First-principles data

- Cu2Mo3Se4 [P-1], r2SCAN structure, axes a < b < c: r2SCAN + spin-orbit coupling vF (Fermi-surface average) 1.53 ×10⁵ m/s
- Zn2Ta [P63/mmc, #194], r2SCAN structure: r2SCAN vF (Fermi-surface average) 4.08 ×10⁵ m/s
- RhMgLa [Pnma, #62], r2SCAN structure, axes b < a < c: HSE06 vF (Fermi-surface average) 4.15 ×10⁵ m/s
- Cu2As [P4/nmm, #129], r2SCAN structure: PBEsol vF (Fermi-surface average) 8.26 ×10⁵ m/s
- LuB2C [Pbam, #55], r2SCAN structure, axes c < a < b: r2SCAN vF (Fermi-surface average) 6.44 ×10⁵ m/s
- Zr5GeSb3 [P63/mcm, #193], r2SCAN structure: r2SCAN + spin-orbit coupling vF (Fermi-surface average) 3.75 ×10⁵ m/s
- CaRh2Ge2 [I4/mmm], r2SCAN structure: r2SCAN + spin-orbit coupling vF (Fermi-surface average) 7.08 ×10⁵ m/s
- silver(I,III) oxide [P42/mmc, #131], r2SCAN structure: r2SCAN + spin-orbit coupling vF (Fermi-surface average) 3.97 ×10⁵ m/s
- OsHfSi [P-62m, #189], r2SCAN structure: HSE06 vF (Fermi-surface average) 6.68 ×10⁵ m/s
- Ni9LaSi2 [I41/amd, #141], r2SCAN structure: PBEsol vF (Fermi-surface average) 2.84 ×10⁵ m/s
- V8N [P42/mnm], r2SCAN structure: PBEsol vF (Fermi-surface average) 2.73 ×10⁵ m/s
- TiPt8 [I4/mmm], r2SCAN structure: LAK vF (Fermi-surface average) 5.55 ×10⁵ m/s
- Pd3Li2B [P4332, #212], r2SCAN structure: HSE06 vF (Fermi-surface average) 4.31 ×10⁵ m/s
- Re4YSi2 [P42/mnm, #136], r2SCAN structure: r2SCAN + spin-orbit coupling vF (Fermi-surface average) 4.15 ×10⁵ m/s
- TiAs [P63/mmc], r2SCAN structure: PBEsol vF (Fermi-surface average) 3.17 ×10⁵ m/s
- C15 Pt2Na [Fd-3m, #227], r2SCAN structure: r2SCAN vF (Fermi-surface average) 8.18 ×10⁵ m/s
- SnCuMg [F-43m, #216], r2SCAN structure: LAK vF (Fermi-surface average) 11.2 ×10⁵ m/s
- pyrochlore bismuth iridate, r2SCAN structure: r2SCAN + spin-orbit coupling vF (Fermi-surface average) 2.48 ×10⁵ m/s
- AuLi2Sb [F-43m, #216], r2SCAN structure: LAK (remark: the lattice has imaginary phonons at 295 K in one or more functionals) vF (Fermi-surface average) 5.72 ×10⁵ m/s
- Ag5Ba [P6/mmm, #191], r2SCAN structure: PBEsol vF (Fermi-surface average) 7.20 ×10⁵ m/s
- Pd2Ta [Immm, #71], r2SCAN structure, axes a < b < c: HSE06 vF (Fermi-surface average) 7.03 ×10⁵ m/s
- Al3Y5C4 [P4/mbm, #127], r2SCAN structure: r2SCAN + spin-orbit coupling vF (Fermi-surface average) 3.25 ×10⁵ m/s
- B2 ZnLu [Pm-3m, #221], r2SCAN structure: r2SCAN vF (Fermi-surface average) 6.04 ×10⁵ m/s
- indium triphosphide [R-3m, #166], r2SCAN structure: LAK (remark: its Fermi surface is small, so slight doping could change this greatly) vF (Fermi-surface average) 5.18 ×10⁵ m/s
- ZnCu2Zr3 [Fd-3m, #227], r2SCAN structure: LAK vF (Fermi-surface average) 2.00 ×10⁵ m/s
- NbZrP [Pnma, #62], r2SCAN structure, axes b < a < c: LAK vF (Fermi-surface average) 4.37 ×10⁵ m/s
- B2 MgAu [Pm-3m], r2SCAN structure: PBEsol vF (Fermi-surface average) 13.8 ×10⁵ m/s
- full-Heusler AlScAu2, r2SCAN structure: PBEsol vF (Fermi-surface average) 7.79 ×10⁵ m/s
- skutterudite Os4LaSb12, r2SCAN structure: r2SCAN vF (Fermi-surface average) 2.64 ×10⁵ m/s
- Ca2LiGe3 [Pnnm, #58], r2SCAN structure, axes c < a < b: PBEsol vF (Fermi-surface average) 5.60 ×10⁵ m/s
- NbRh [P4/mmm], r2SCAN structure: LAK (remark: the lattice has imaginary phonons at 295 K in one or more functionals) vF (Fermi-surface average) 7.04 ×10⁵ m/s
- InCu4Sc [F-43m, #216], r2SCAN structure: r2SCAN vF (Fermi-surface average) 4.49 ×10⁵ m/s